Simulation summary

Pd2V(31-2) (C2/c) by r2SCAN meta-GGA -> work function 4.52 eV
Tm4FeSbO10 (Pm) by r2SCAN+U -> density 8.42 g/cm³, energy above competing phases 27 meV/atom
Fe2Bi4O9 (C2) by r2SCAN+rVV10 -> formation energy -1.41 eV per atom
ScCa3PS3(111) (P4/mmm) by r2SCAN meta-GGA -> surface energy 0.66 J/m²